Simulation summary

According to PW91, Fe2CoPdNi4 (Pmmm) (remark: doubtful: it includes the strain energy of another functional's geometry) has an energy of formation of -0.1 eV per atom. According to r2SCAN, NbTaCs₂O₆ (#25) (remark: doubtful: it includes the strain energy of another functional's geometry) has an energy of formation of -2.8 eV per atom. At the MACE-MPA-0 (machine-learned potential) level, Bi₂Ca₂Ba (#36) shows an energy of formation of -0.9 eV per atom. Measurements on SnS (Pnma) find a formation enthalpy of -100 kJ/mol (298 K). According to PET-OMat-S (machine-learned potential), β-stannous sulfide (#63) (remark: doubtful: it includes the strain energy of another functional's geometry) has an energy of formation of -0.4 eV per atom. At the PBE level, NiPtCoFe (#47) (remark: doubtful: it includes the strain energy of another functional's geometry) shows an energy of formation of -0.1 eV per atom. According to PBEsol, GaBP₂ (#115) has an energy of formation of -0.2 eV per atom. According to revPBE+D3(BJ), Ag₂Ba₂CSe (#187) has an energy of formation of 0.0 eV per atom. According to PBEsol, SnCdO₂Se (#123) has an energy of formation of -0.7 eV per atom. At the MS2 level, palladium monogermanide (#194) (remark: doubtful: it includes the strain energy of another functional's geometry) shows an energy of formation of -0.1 eV per atom. According to PBE, Mo₂S₃Se (#156) (remark: doubtful: it includes the strain energy of another functional's geometry) has an energy of formation of -0.8 eV per atom. According to r2SCAN, Nb₃Ta₂P₅ (#166) has an energy of formation of -0.6 eV per atom. At the SevenNet-l3i5 (machine-learned potential) level, Ag3Pt (Pm-3m) shows an energy of formation of 0.0 eV per atom. According to rev-vdW-DF2, SnHg3Se3Te (P4mm) has an energy of formation of -0.2 eV per atom. According to PET-OMat-S (machine-learned potential), GaHgSSe (#156) (remark: doubtful: it includes the strain energy of another functional's geometry) has an energy of formation of -0.2 eV per atom. At the PBE+D3(BJ) level, SnZrS₂Se₂ (#164) shows an energy of formation of -0.9 eV per atom. According to PET-OMat-S (machine-learned potential), Mg4Sb2BrCl (P2/m) (remark: doubtful: the cells may differ in a second way, such as a distortion that only some of them made, so their differences needn't come from the stated change) has an energy of formation of -0.8 eV per atom. According to PBE, Na₃InO₂ (#47) has an energy of formation of -0.9 eV per atom. According to PBEsol, PbCd₃S₄ (#65) has an energy of formation of -0.5 eV per atom. According to PET-MAD-S 1.6 (machine-learned potential), LuYB₄C₄ (#83) has an energy of formation of -0.6 eV per atom. According to LDA, Al₅NiTi₂ (#3) (remark: doubtful: it includes the strain energy of another functional's geometry) has an energy of formation of -0.2 eV per atom. According to PBE+D3(BJ), Mo₂WNbS₈ (#44) has an energy of formation of -1.0 eV per atom. At the PBE level, BAlAsSb (#156) shows an energy of formation of 0.0 eV per atom. At the PBE level, Ni₄Mn₄NbAs₄ (#87) shows an energy of formation of -0.2 eV per atom. When ZnS (phase not stated) is measured, the formation enthalpy is -206 kJ/mol (298 K). At the LDA level, ZnS (P63/mmc) shows an energy of formation of -0.8 eV per atom.